First-principles data

| compound | symmetry | system | functional | remark | result |
|---|---|---|---|---|---|
| intermediate in the aqueous cleavage of the Si-O bond of Si(OH)2-O in the ring Si(OH)2O(Si(OH)2O) (a cluster model of strained SiO2) by OH⁻ | - | 3 further explicit waters, etchant at 1 mol/L, associative path; at this point: adduct | ωB97M-V/SMD//B3LYP-D4 | - | bond order (Wiberg) of the Si–O linkage to the departing fragment 0.40; intrinsic atomic orbital (IAO) charge on the Si center 1.88 e; charge of the departing O atom in the intrinsic atomic orbital basis -1.05 e |
| ZnInGaO4 | R3m | Be on In's site, ordered model, charge -1, Be relaxed off the site, no free-carrier scattering, averaged over directions | r2SCAN + T-matrix and Boltzmann transport | this method missed its lab check on dopants that give free carriers; the defect's scattering is probably a little low; the real, disordered material conducts heat much less well | κ$_{ph}$ (T = 300 K, n$_{def}$ = 1 × 10¹⁷ cm⁻³) 24.8 W/m·K; κ$_{lat}$(300 K) at a defect concentration of 1×10¹⁸ cm⁻³ 24.7 W/m·K; k$_{L}$ (300 K, defect conc. 1e19 cm⁻³) 24.1 W/m·K; phononic thermal conductivity at 300 K with 1 × 10²⁰ defects per cubic centimeter 20.5 W/m·K; κ$_{L}$ at 300 K with 1 × 10²¹ defects/cm³ 11.9 W/m·K |
| β-Si$_{3}$N$_{4}$(0001) with 6.0 OH/nm² and 6.0 NH/nm² | - | reaction O-H* + Ru(tmm)(CO)3 → O-Ru(CO)3(tmm·H)* (Ru(tmm)(CO)3 = tricarbonyl(trimethylenemethane)ruthenium) at a full inhibitor layer of (dimethylamino)trimethylsilane (bound by SiMe3(NMe2) + H* → SiC3H9* + C2H7N; 2.0 per nm²), 1.50 nm² cell, gas at 10 Pa | transition-state theory on r2SCAN+rVV10 | not checked against measurements; no saddle was found; the product can fall back, so it assumes a further step that takes 1 s; the products lie above the transition state; the slab has a lower form; with estimated vibrations | log₁₀ of the net reaction rate per surface site (s⁻¹) at 150 °C, side reactions ignored -34.2; log₁₀ of the net reaction rate per surface site (s⁻¹) at 250 °C, side reactions ignored -30.4; log₁₀ of the net reaction rate per surface site (s⁻¹) at 350 °C, side reactions ignored -27.8 |
| reaction [Cu(H$_{2}$O)$_{6}$]²⁺ + C$_{3}$H$_{3}$N$_{2}$⁻ ⇌ [Cu(C$_{3}$H$_{4}$N$_{2}$)(OH)(H$_{2}$O)$_{3}$]⁺ + 2 H$_{2}$O in aqueous solution | - | ligand, in any protonation state: imidazole | PBE0-D3(BJ)/SMD//B3LYP-D4 with no outer waters | the same calculation in ωB97M-V/SMD missed its lab check; the method's mean absolute error on like measurements is 8.8 log units | log10 of the association constant at 25 °C 19.6 |
| near-interface oxygen vacancy in a-Al$_{2}$O$_{3}$/a-InGaZnO$_{4}$ | - | 1.6 Å into the amorphous InGaZnO4 from interface 2, total charge +2, reaction: H in the O vacancy + H on a nearby anion → the vacancy + H2 | hybrid DFT (HSE06) | one path at one site in one model; the reactants have a lower arrangement; the products have a lower arrangement; not checked against measurements | energy of reaction (final minus initial state) 1.04 eV |
| Sn-alloyed polar Pca2₁ ZrO$_{2}$ with Sn on 3.12% of cation sites | - | stress-free, one quasi-random Zr31SnO64 cell, uniform polarization reversal with oxygen crossing the cation planes, through Pbcm | r2SCAN+rVV10 | not checked against measurements | activation barrier for ferroelectric switching 129.4 meV per formula unit; energy difference between the reversed and initial states at fixed dopant positions 0.1 meV per formula unit; spontaneous polarisation along c, taken as half the switched charge 67.4 μC cm⁻² |
| elementary step CH$_{3}$OH* → CH$_{3}$O* + H* on F-covered Mo(110) with 10.7 preadsorbed F atoms per nm² | - | 1.12 nm² cell | harmonic transition-state theory on rev-vdW-DF2 | this method missed its lab check on clean surfaces' barriers; the layer has a lower arrangement that the search missed; the barrier may be too high, as the path starts above the reactants' lowest state; counts from the reactant's rearranged layer; the top may be too high, as its layer is in a higher form than the reactant's; any barrier to entering the layer is left out | base-10 logarithm of the reaction probability per incident gas molecule at 300 °C, if not blocked by the layer -0.6 |
| the gas-phase abstraction Ti(N(CH3)2)4 + CH3 → Ti(CH3NCH2)(N(CH3)2)3 + CH4 | - | - | PW6B95-D3(BJ)//ωB97X-D3(BJ) | the same calculation in ωB97M-V missed its lab check on activation energies | ΔH‡(298 K) relative to separated reactants on the doublet surface 19.1 kJ/mol |